We ran DFT-r2SCAN on CaPdPO6 (P312) (-3.6% biaxial strain in (0001), no Poisson relaxation) and found that its mean distance to the nearest neighbour is 1.773 Å, its shortest distance from P to its first shell of neighbours is 1.678 Å and its longest distance from P to its first shell of neighbours is 1.678 Å.
We ran DFT-r2SCAN on Au2SnSb (P4/mmm) (+1.6% strain along [110], no Poisson relaxation) and found that its mean distance to the nearest neighbour is 2.848 Å, its shortest distance from Sn to its first shell of neighbours is 2.848 Å and its longest distance from Sn to its first shell of neighbours is 2.894 Å.
We ran DFT-r2SCAN on AgS (C2/c) (remark: doubtful: two programs disagree under PBEsol) and found that its mean distance to the nearest neighbour is 2.440 Å and its mean distance from the Ag site to its first shell of neighbours is 2.474 Å.
We ran DFT-r2SCAN on a 2D sheet of ZrSnS2Se2 (biaxial in-plane strain ε = +1%) and found that its mean distance to the nearest neighbour is 2.609 Å, its height between the outermost atoms is 3.165 Å, its shortest distance from S to its first shell of neighbours is 2.542 Å and its longest distance from S to its first shell of neighbours is 2.705 Å.
When CsCuSe (P63/mmc) (in the unit cell of TlCuSe) is calculated with DFT-PBEsol, the mean distance to the nearest neighbour is 2.690 Å and the mean distance from the Cs site to its 12 nearest neighbours is 3.329 Å.
When ordered Sr0.5Ca1.5RuGa (Cm) (+2.25% [010]/[100] shear strain) is calculated with DFT-r2SCAN, the mean distance to the nearest neighbour is 2.766 Å, the shortest distance from Ru to its first shell of neighbours is 2.436 Å and the longest distance from Ru to its first shell of neighbours is 2.453 Å.
We ran DFT-r2SCAN on Ti2MoNi (P4/mmm) (in the unit cell of Ti2MoPd) and found that its mean distance to the nearest neighbour is 2.728 Å and its mean distance from the Ni site to its 14 nearest neighbours is 2.909 Å.
We ran DFT-HSE06 on Ca4SbSe2Cl (I4/mmm) (in the unit cell of Ca4AsSe2Cl) and found that its mean distance to the nearest neighbour is 2.949 Å and its mean distance from the Sb site to its 6 nearest neighbours is 2.968 Å.
We ran DFT-r2SCAN on Lu2Ni4InSi3 (P-4m2) (in the unit cell of La2Ni4InSi3) and found that its mean distance to the nearest neighbour is 2.518 Å and its mean distance from the Lu site to its 17 nearest neighbours is 3.207 Å.
We ran DFT-r2SCAN on Sr2MgGa2As4 (C2/m) (+1.5% [100]/[010] shear strain) and found that its mean distance to the nearest neighbour is 2.643 Å, its shortest distance from Mg to its first shell of neighbours is 2.752 Å and its longest distance from Mg to its first shell of neighbours is 3.340 Å.
We ran DFT-HSE06 on TlYbBr3 (Pm-3m) (on the lattice of CsYbBr3) and found that its mean distance to the nearest neighbour is 3.082 Å and its mean distance from the Tl site to its 12 nearest neighbours is 4.025 Å.
We ran DFT-r2SCAN on Ti6C3N2 (C2/m) (-3% biaxial strain in the (010) plane, other dimensions held) and found that its mean distance to the nearest neighbour is 2.035 Å, its shortest distance from C to its first shell of neighbours is 2.002 Å and its longest distance from C to its first shell of neighbours is 2.147 Å.
We ran DFT-r2SCAN on Pd3Sn (Fm-3m) (in the unit cell of Cu3Sn) and found that its mean distance to the nearest neighbour is 2.636 Å and its mean distance from the Pd site to its 8 nearest neighbours is 2.636 Å.
We ran DFT-PBEsol on Co3Cu3Bi2 (Amm2) (in the unit cell of Co3Cu3Sn2) and found that its mean distance to the nearest neighbour is 2.483 Å and its mean distance from the Bi site to its 12 nearest neighbours is 2.669 Å.
When KGaSe2 (I-42d) (on the lattice of KInSe2) is calculated with DFT-HSE06, the mean distance to the nearest neighbour is 2.720 Å and the mean distance from the Ga site to its 4 nearest neighbours is 2.471 Å.
We ran DFT-r2SCAN on AlAs (Pa-3) (on the lattice of GaAs) and found that its mean distance to the nearest neighbour is 2.408 Å and its mean distance from the Al site to its 4 nearest neighbours is 2.487 Å.
When SrO4 (C2/c) (+1.2% [100]/[010] shear strain) is calculated with DFT-r2SCAN, the mean distance to the nearest neighbour is 1.583 Å, the shortest distance from Sr to its first shell of neighbours is 2.569 Å and the longest distance from Sr to its first shell of neighbours is 2.961 Å.
We ran DFT-r2SCAN on WNb2 (P-1) (on the lattice of WMo2) and found that its mean distance to the nearest neighbour is 2.702 Å and its mean distance from the Nb site to its 8 nearest neighbours is 2.741 Å.
When BeHg3S4 (P-43m) (+2.4% biaxial strain in the (001) plane, other dimensions held) is calculated with DFT-HSE06, the mean distance to the nearest neighbour is 2.340 Å, the shortest distance from Hg to its first shell of neighbours is 2.596 Å and the longest distance from Hg to its first shell of neighbours is 2.604 Å.
We ran DFT-r2SCAN on As3Al2N3P2 (Cm) (in the unit cell of In3Al2N3P2) and found that its mean distance to the nearest neighbour is 2.008 Å and its mean distance from the As site to its 4 nearest neighbours is 2.375 Å.
We ran DFT-r2SCAN on PbGe3Se2Te2 (Fmm2) (in the unit cell of Sn3PbSe2Te2) and found that its mean distance to the nearest neighbour is 2.778 Å and its mean distance from the Ge site to its 6 nearest neighbours is 3.184 Å.
We ran DFT-r2SCAN on Ag6SnSO8 (I41/amd) (+2% biaxial strain in (110), no Poisson relaxation) and found that its mean distance to the nearest neighbour is 1.925 Å, its shortest distance from S to its first shell of neighbours is 1.486 Å and its longest distance from S to its first shell of neighbours is 1.486 Å.
When hexagonal close-packed Ru (+1.5% strain along [11-20], no Poisson relaxation) is calculated with DFT-r2SCAN, the mean distance to the nearest neighbour is 2.647 Å, the shortest distance from Ru to its first shell of neighbours is 2.647 Å and the longest distance from Ru to its first shell of neighbours is 2.749 Å.
We ran r²SCAN+D3(BJ) on ordered GeS1.5Se0.5 (Pm) (in the unit cell of Hf2S3Se) and found that its mean distance to the nearest neighbour is 2.482 Å and its mean distance from the Ge site to its 6 nearest neighbours is 2.509 Å.
We ran DFT-r2SCAN on TaIn2 (P6222) (in the unit cell of TaSn2) and found that its mean distance to the nearest neighbour is 2.900 Å and its mean distance from the In site to its 10 nearest neighbours is 3.030 Å.
We ran r²SCAN+D3(BJ) on Ga2NP (Pmma) and found that its mean distance to the nearest neighbour is 1.978 Å, its lattice constant b is 3.581 Å, its lattice constant c is 6.366 Å and its mean distance from the Ga site to its first shell of neighbours is 1.936 Å.
We ran DFT-PBEsol on CuFeO2 (P63/mmc) (up-down-up-down spin configuration) and found that its mean distance to the nearest neighbour is 1.864 Å.
When V4W3 (I4/mmm) (+2.4% [110]/[001] shear strain) is calculated with DFT-r2SCAN, the mean distance to the nearest neighbour is 2.609 Å, the shortest distance from W to its first shell of neighbours is 2.590 Å and the longest distance from W to its first shell of neighbours is 3.134 Å.
We ran DFT-PBEsol on Hg2Cd5S7 (I-4m2) (in the unit cell of Hg2Zn5S7) and found that its mean distance to the nearest neighbour is 2.381 Å and its mean distance from the Cd site to its 4 nearest neighbours is 2.376 Å.
When Pt2Si (P-62m) (+1.12% [0001]/[1-100] shear strain) is calculated with DFT-r2SCAN, the mean distance to the nearest neighbour is 2.412 Å, the shortest distance from Pt to its first shell of neighbours is 2.366 Å and the longest distance from Pt to its first shell of neighbours is 2.876 Å.
When zinc-blende Si0.5Ge0.5 (-3.6% strain along [001], no Poisson relaxation) is calculated with DFT-HSE06, the mean distance to the nearest neighbour is 2.375 Å, the shortest distance from Si to its first shell of neighbours is 2.375 Å and the longest distance from Si to its first shell of neighbours is 2.375 Å.
When WAs (Pnma) (in the unit cell of WP) is calculated with DFT-r2SCAN, the mean distance to the nearest neighbour is 2.473 Å and the mean distance from the As site to its 8 nearest neighbours is 2.573 Å.